Computed values

Q: What does HSE06 ΔSCF on r2SCAN+rVV10 geometries give for a surface O atom (bonded to 3 Ti, and to Ti of the adsorbate; 1.2 Å below the adsorbate-free surface's top heavy atom) beside the adsorbed product of the step TiCl4 → TiCl3* + Cl* on bare r-TiO2(110) (rutile phase) (coverage 0.87 per nm²) (remark: its lab check passed, but had no case like this; the product may have lower forms)?
A: The core-level O 1s binding energy (from the vacuum level of the adsorbate-free surface, calibrated to one measured line) is 536.28 eV and the core-level O 1s binding-energy shift (relative to the substrate's own line) is 0.14 eV.

Task: estimate the PBEsol ΔSCF on r2SCAN+rVV10 geometries result for an O atom (bonded to C; one of 2 alike) of intact adsorbed Co(CO)3(NO) on amorphous HfO2 with 6.7 OH groups/nm² (coverage 0.84 per nm²) (remark: its lab check passed, but had no case like this; one small patch, and a learned potential made the glass; less sure, as electrons probably drifted into a level that the hole pulls down).
Answer: core-level O 1s binding energy (from the vacuum level of the adsorbate-free surface, calibrated to one measured line) 538.97 eV and core-level O 1s binding-energy shift (relative to the substrate's own line) 4.45 eV

Q: What does HSE06 ΔSCF on r2SCAN+rVV10 geometries give for a surface O atom (bonded to H and Mg, and to Si of the adsorbate; donating an H bond to O; 0.7 Å above the adsorbate-free surface's top heavy atom) beside intact adsorbed SiH2Cl2 on OH-terminated MgO(111) with a bridging OH density of 13.1 nm⁻² (coverage 1.09 per nm²) (remark: its lab check passed, but had no case like this; at best metastable, as a reacted form is lower; a bond of the surface opens)?
A: The core-level O 1s binding energy (from the vacuum level of the adsorbate-free surface, calibrated to one measured line) is 535.36 eV and the core-level O 1s binding-energy shift (relative to the substrate's own line) is 3.28 eV.

Q: What does LAK ΔSCF on r2SCAN geometries give for an O atom (bonded to 1 Si at 1.69 Å and 3 Hf at 2.22 to 2.46 Å; bonded to the added Si; 4.3 Å into the monoclinic HfO2(010) from the electrode's outer plane) at Si on Hf's site (3.6 Å into the monoclinic HfO2(010) from the electrode's outer plane) in a stack of m-HfO2(010) with TiN(001) top and bottom electrodes and 3.7 additional O atoms per nm² (remark: atoms' shifts narrowly missed their lab check; one small model of the interface; includes a wider rearrangement of the stack; the oxide's binding energies are probably too high)?
A: The core-level O 1s binding energy (from the Fermi level, calibrated to one measured line) is 532.20 eV.

Q: What does r2SCAN ΔSCF on r2SCAN+rVV10 geometries give for an O atom (in OH; bonded to H, and to Pt of the surface) of reacted acetic acid (split into C2H3O (on O and Pt) and OH (on Pt)) on Pt(111), with a quarter layer of O in fcc hollows (2×2) (coverage 0.94 per nm²) (remark: other products may be lower)?
A: The core-level O 1s binding energy (from the Fermi level, calibrated to one measured line) is 529.35 eV.

Q: What does r2SCAN ΔSCF on r2SCAN+rVV10 geometries give for an O atom (in C9H21O3Ti; bonded to C and Ti; one of 2 alike) of reacted Ti(OiPr)4 (split into C9H21O3Ti (on Mo and O) and C3H7O (on Mo)) on Mo(110)-(2×1)-O (θ = 1/2, 3-fold hollow sites) (coverage 0.55 per nm²) (remark: its lab check passed, but had no case like this; other products may be lower)?
A: The core-level O 1s binding energy (from the Fermi level, calibrated to one measured line) is 530.92 eV.

Task: estimate the r2SCAN ΔSCF on r2SCAN+rVV10 geometries result for an O atom (bonded to C, and to Ru of the surface; one of 3 alike) of intact adsorbed Cr(CO)6 on Ru(0001) with a quarter monolayer of atomic oxygen adsorbed at hcp hollows in a (2×2) arrangement (coverage 0.99 per nm²) (remark: its lab check passed, but had no case like this; at best metastable, as a reacted form is lower).
Answer: core-level O 1s binding energy (from the Fermi level, calibrated to one measured line) 531.09 eV

Q: What does HSE06 ΔSCF on r2SCAN+rVV10 geometries give for a surface O atom (bonded to Si, and to Si of the adsorbate; level with the adsorbate-free surface's top heavy atom) beside the adsorbed product of the step O-H* + SiH3(NiPr2) → O-SiH3* + HNiPr2 on (0001) face of SiC (4H polytype) bearing one OH per uppermost Si atom (coverage 1.02 per nm²) (remark: its lab check passed, but had no case like this; an idealized termination; the product may have lower forms)?
A: The core-level O 1s binding energy (from the vacuum level of the adsorbate-free surface, calibrated to one measured line) is 536.41 eV.

Q: What does RPBE ΔSCF on r2SCAN+rVV10 geometries give for an O atom (in C10H14CuO4; bonded to C, and to Cu of the surface; one of 2 alike) of the adsorbed product of the step Cu(acac)2 → Cu(acac)* + acac* on clean Cu(111) (coverage 1.14 per nm²) (remark: its lab check passed, but had no case like this; the product may have lower forms)?
A: The core-level O 1s binding energy (from the Fermi level, calibrated to one measured line) is 530.82 eV.

Task: estimate the LAK ΔSCF on r2SCAN geometries result for an O atom (bonded to 1 Si at 1.67 Å and 2 Hf at 2.13 to 2.24 Å; bonded to the added Si; 4.4 Å into the monoclinic HfO2(001) from the electrode's outer plane) at Si on Hf's site (2.9 Å into the monoclinic HfO2(001) from the electrode's outer plane) in a stack of monoclinic HfO2(001) sandwiched between Ti3AlC(001) electrodes (remark: atoms' shifts narrowly missed their lab check; one small model of the interface; the stack's own moments are left out; the oxide's binding energies are probably too high).
Answer: core-level O 1s binding energy (from the Fermi level, calibrated to one measured line) 532.69 eV

Task: estimate the r2SCAN ΔSCF on r2SCAN+rVV10 geometries result for a surface O atom (bonded to H and 2 La; accepting an H bond from N; 0.1 Å above the adsorbate-free surface's top heavy atom) beside intact adsorbed aniline on hydroxyl-covered hexagonal La2O3(0001) bearing 10.0 OH groups per square nanometer (coverage 0.83 per nm²) (remark: its lab check passed, but had no case like this; one of several forms of this termination; the surface is metastable, as it has a lower form; a bond of the surface opens; a little less sure, as it converged slowly).
Answer: core-level O 1s binding energy (from the vacuum level of the adsorbate-free surface, calibrated to one measured line) 534.54 eV

Task: estimate the LAK ΔSCF on r2SCAN geometries result for an added O atom (bonded to 6 Ti at 2.22 to 2.25 Å; 3.5 Å into the electrode from the electrode's outer plane that the polarization points towards) at O on N's site (3.5 Å into the electrode from the electrode's outer plane that the polarization points towards) in a stack of TiN(111)/o-Hf0.5Zr0.5O2/TiN(111) heterostructure with extra O at an areal density of 5.6 nm⁻² (remark: atoms' shifts narrowly missed their lab check; one small model of the interface; the oxide has a head-to-head domain wall).
Answer: core-level O 1s binding energy (from the Fermi level, calibrated to one measured line) 531.26 eV

Q: What does HSE06 ΔSCF on r2SCAN+rVV10 geometries give for an O atom (bonded to C, and to Ga of the surface) of intact adsorbed acetic acid on bare In0.5Ga0.5As(110) surface (coverage 0.69 per nm²) (remark: its lab check passed, but had no case like this; the alloy is an ordered stand-in; less sure, as electrons probably drifted into a level that the hole pulls down)?
A: The core-level O 1s binding energy (from the vacuum level of the adsorbate-free surface, calibrated to one measured line) is 537.69 eV.

Q: What does RPBE ΔSCF on r2SCAN+rVV10 geometries give for an O atom (in C4H10O3P; bonded to P, and to Ti of the surface; one of 2 alike) of reacted BuPO3H2 (split into C4H10O3P (on Ti) and H (on Ti)) on bare TiN(100) surface (coverage 0.56 per nm²) (remark: its lab check passed, but had no case like this; other products may be lower)?
A: The core-level O 1s binding energy (from the Fermi level, calibrated to one measured line) is 531.39 eV.

Task: estimate the r2SCAN ΔSCF on r2SCAN+rVV10 geometries result for a surface O atom (bonded to H and 3 Zn; donating an H bond to O; 1.7 Å below the adsorbate-free surface's top heavy atom) beside reacted HCOOH (split into CHO2 (on Zn) and H (on O)) on hydroxylated w-ZnO(10-10), 3.0 OH_t + 3.0 OH_b + 3.0 H2O per nm² (coverage 0.75 per nm²) (remark: other products may be lower).
Answer: core-level O 1s binding energy (from the vacuum level of the adsorbate-free surface, calibrated to one measured line) 536.49 eV, core-level O 1s binding-energy shift (relative to the substrate's own line) 1.54 eV, initial-state part of the O 1s shift (relative to the substrate's own line) 0.74 eV and final-state (screening) part of the O 1s shift (relative to the substrate's own line) 0.80 eV

Q: What does HSE06 ΔSCF on r2SCAN+rVV10 geometries give for an O atom (in CO; bonded to C) of reacted CO (inserted into a surface Si-N bond) on amorphous Si3N4 with surface densities of 4.3 F per nm² and 4.3 NH per nm² (coverage 0.86 per nm²) (remark: its lab check passed, but had no case like this; one small patch, and a learned potential made the glass; the surface is metastable, as it has a lower form; other products may be lower)?
A: The core-level O 1s binding energy (from the vacuum level of the adsorbate-free surface, calibrated to one measured line) is 535.90 eV.

Task: estimate the r2SCAN ΔSCF on r2SCAN+rVV10 geometries result for a surface O atom (bonded to H and Si, and to In of the adsorbate; donating an H bond to O; 0.1 Å below the adsorbate-free surface's top heavy atom) beside intact adsorbed InCl3 on Si(100)-(2×1), with one OH and one H on each dimer, and every OH on the same side of the row (coverage 0.85 per nm²) (remark: its lab check passed, but had no case like this; the surface is metastable, as it has a lower form).
Answer: core-level O 1s binding energy (from the vacuum level of the adsorbate-free surface, calibrated to one measured line) 537.32 eV

Q: What does r2SCAN ΔSCF give for an O atom (bonded to 3 Hf at 2.07 to 2.13 Å; 2.3 Å from the defect's centre; 3.7 Å into the monoclinic HfO2(010) from the electrode's outer plane) at an O vacancy (1.7 Å into the monoclinic HfO2(010) from the electrode's outer plane) in a stack of Mo(110)/m-HfO2(010)/Mo(110) (+5.6 O/nm²) (remark: atoms' shifts narrowly missed their lab check; one small model of the interface; the oxide's binding energies are probably too high)?
A: The core-level O 1s binding energy (from the Fermi level, calibrated to one measured line) is 530.94 eV.

Task: estimate the r2SCAN ΔSCF on r2SCAN+rVV10 geometries result for a surface O atom (bonded to H and Zr; accepting an H bond from O; 0.4 Å above the adsorbate-free surface's top heavy atom) beside intact adsorbed MeSO3H on surface-hydroxylated m-ZrO2(-111) (4.5 OH_br/nm²) (coverage 0.75 per nm²) (remark: its lab check passed, but had no case like this; at best metastable, as a reacted form is lower; a bond of the surface opens).
Answer: core-level O 1s binding energy (from the vacuum level of the adsorbate-free surface, calibrated to one measured line) 535.38 eV, core-level O 1s binding-energy shift (relative to the substrate's own line) 0.72 eV, initial-state part of the O 1s shift (relative to the substrate's own line) -0.30 eV and final-state (screening) part of the O 1s shift (relative to the substrate's own line) 1.02 eV

Q: What does r2SCAN ΔSCF give for an O atom (bonded to 4 Al at 1.83 to 2.09 Å; 4.0 Å from the defect's centre; 3.8 Å into the amorphous Al2O3 from the electrode's outer plane) at an O vacancy (3.8 Å into the amorphous Al2O3 from the electrode's outer plane) in a stack of a-Al2O3 between two W(110) contacts (6.2 extra O/nm²) (remark: atoms' shifts narrowly missed their lab check; one small model of the interface; the stack has a lower, rebuilt form; includes a wider rearrangement of the stack; a lower structure may be missing; the oxide's binding energies are probably too high)?
A: The core-level O 1s binding energy (from the Fermi level, calibrated to one measured line) is 532.62 eV.

Q: What does HSE06 ΔSCF on r2SCAN+rVV10 geometries give for a surface O atom (bonded to Si, and to Zr of the adsorbate; 0.3 Å below the adsorbate-free surface's top heavy atom) beside the adsorbed product of the step O-Zr(NEtMe)3* + NH3 → O-Zr(NH2)(NEtMe)2* + HNEtMe (earlier: Zr(NEtMe)4 binds at O-H and loses NEtMe as HNEtMe) on (101) surface of α-cristobalite SiO2 with a single-silanol density of 4.9 nm⁻² (coverage 0.61 per nm²) (remark: its lab check passed, but had no case like this; the product may have lower forms)?
A: The core-level O 1s binding energy (from the vacuum level of the adsorbate-free surface, calibrated to one measured line) is 536.22 eV and the core-level O 1s binding-energy shift (relative to the substrate's own line) is -1.73 eV.

Q: What does HSE06 ΔSCF on r2SCAN+rVV10 geometries give for a surface O atom (bonded to H, and to Si of the adsorbate; accepting 2 H bonds from O, donating an H bond to O; 1.4 Å above the adsorbate-free surface's top heavy atom) beside reacted SiMe3Cl (split into C3H10OSi (with OH from the slab, with no bond to the surface) and Cl (on Ga)) on GaN(0001) with OH (θ = 3/4) and H2O (θ = 1/4) coadsorbed on separate top-layer Ga atoms (coverage 0.95 per nm²) (remark: its lab check passed, but had no case like this; the slab has an unscreened polarization field; the surface is metastable, as it has a lower form; the slab's own field lowers the top's lines by roughly 0.2 eV against the substrate's; other products may be lower)?
A: The core-level O 1s binding energy (from the vacuum level of the adsorbate-free surface, calibrated to one measured line) is 536.55 eV.

Task: estimate the RPBE ΔSCF on r2SCAN+rVV10 geometries result for an O atom (in C3CoNO4; bonded to C; O-C 1.13 Å) of reacted Co(CO)3(NO) (split into C2CoNO3 (on Ir) and CO (on Ir and O)) on Ir(111) with one fcc-bound O atom per four top-layer Ir atoms (2×2 periodicity) (coverage 0.98 per nm²) (remark: its lab check passed, but had no case like this; other products may be lower; a charge-transfer final state, so the main line may lie higher).
Answer: core-level O 1s binding energy (from the Fermi level, calibrated to one measured line) 532.74 eV

Q: What does PBEsol ΔSCF on r2SCAN+rVV10 geometries give for an O atom (in C4H10AlO4; bonded to C and O; accepting an H bond from O) of the adsorbed product of the step O-AlMe(OiPr)* + O3 → O-Al(OiPr)(OOOMe)* (earlier: AlMe2(OiPr) monomer binds at O-H and loses Me as CH4) on hydroxyl-terminated α-Al2O3(0001) at a bridging OH coverage of 15.3 nm⁻² (coverage 0.73 per nm²) (remark: its lab check passed, but had no case like this; the product may have lower forms; less sure, as electrons probably drifted into a level that the hole pulls down)?
A: The core-level O 1s binding energy (from the vacuum level of the adsorbate-free surface, calibrated to one measured line) is 537.68 eV and the core-level O 1s binding-energy shift (relative to the substrate's own line) is 3.34 eV.